Calculated properties

Calculations on CsRbBr2F12 (R-3m) with LAK (remark: doubtful: it includes the strain energy of another functional's geometry) yield an energy of mixing from CsBrF6 and RbBrF6 in the R-3m structure of 2.137 meV/atom.